Computed values

Crystal	Symmetry	System	Functional	Result
Au4Ag7Sb	C2/m	neutral interstitial Ag, 36-atom cell, μ_i = μ_i(pure element)	DFT (PBEsol)	E_f 2.6 eV
RhAl3	P4_2/mnm	Ga-on-Al substitution (2-fold site), site fraction 1/24	DFT (PBEsol)	electronic DOS in a window of about ±0.4 eV centered on the Fermi energy 0.230 states/eV per atom